Computed values

Ga1 Nb1 O4 (space group C2/m) by r²SCAN → elastic constant (C44) 56.0 GPa, elastic constant (C55) 57.7 GPa, elastic constant (C66) 58.2 GPa, elastic constant (C15) -2.8 GPa, elastic constant (C25) -9.1 GPa, elastic constant (C35) 3.4 GPa
ScPd6Pt (space group P4/mmm) by r²SCAN → unscreened plasma energy of free electrons 4.09 eV, least unscreened plasma energy over polarisations 3.83 eV, lowest plasmon 8.41 eV, plasmonic quality −ε1/ε2 at 633 nm 0.04, sunlight absorbed by an opaque piece 36 %, daylight through a 10 nm film 18 %
F6 K1 Li2 Mo1 (space group C2) by r²SCAN+U → magnetisation 0.24 T
Cl2 K1 O4 Sb3 (space group Amm2) by r²SCAN → electrons per atom (filled shells, K 3p) 6.0, band centre from the valence band top (filled shells, K 3p) -11.81 eV, electrons per atom (filled shells, Sb 5s) 1.6, band centre from the valence band top (filled shells, Sb 5s) -6.50 eV, electrons per atom (filled shells, Sb 5p) 1.5, band centre from the valence band top (filled shells, Sb 5p) -3.84 eV
Ce1 Pb2 Rb3 S6 (space group C2/m) by r²SCAN+rVV10 → states at Fermi level with spin-orbit coupling 0.55 per eV per atom
Mg1 Pd1 Sr1 Zn2 (space group Imm2) by r²SCAN → interband ε2 (0.5 eV) 94, interband ε2 (0.75 eV) 66, interband ε2 (1 eV) 43, interband ε2 (1.25 eV) 28, interband ε2 (1.5 eV) 22, interband ε2 (2 eV) 9.6
Cr5 In1 S8 (space group C2/m) by HSE → calculated band gap 1.8 eV
ordered Mg<sub>0.5</sub>Cd<sub>0.5</sub>In<sub>2</sub>S<sub>4</sub> (space group R3m) by r²SCAN → electrons per atom (filled shells, Cd 4d) 10, band centre from the valence band top (filled shells, Cd 4d) -7.42 eV, electrons per atom (filled shells, In 5s) 0.9, band centre from the valence band top (filled shells, In 5s) -5.81 eV, electrons per atom (filled shells, In 5p) 1.5, electrons per atom (filled shells, S 3p) 4.8
C<sub>8</sub>H<sub>4</sub>Br<sub>2</sub>O<sub>2</sub> (space group C2/c) by r²SCAN+rVV10 → formation energy 0.0 eV/atom
Ca1 Cd2 Rb2 S4 (space group C2/m) by r²SCAN with spin–orbit coupling → valence spin splitting 0.00 meV, valence spin splitting coefficient α 0.00 eV Å, conduction spin splitting 0.00 meV, conduction spin splitting coefficient α 0.00 eV Å
Cu10 La1 Zr1 (space group Pmmm) by r²SCAN → states at the Fermi level per eV per atom of its element (La 5d) 1.23, states at the Fermi level per eV per atom of its element (La 4f) 0.11, states at the Fermi level per eV per atom of its element (Zr 4d) 2.27, states at the Fermi level per eV per atom of its element (Cu 3d) 0.18
Ag1 Cu1 Se4 (space group P2/c) by r²SCAN → plasma frequency 0.81 eV, rms Fermi velocity 2.35 ×10⁵ m/s, resistivity times mean free path 193 ×10⁻¹⁶ Ω m², lowest plasma frequency 0.62 eV, highest plasma frequency 0.94 eV, resistivity times mean free path along best axis 146 ×10⁻¹⁶ Ω m²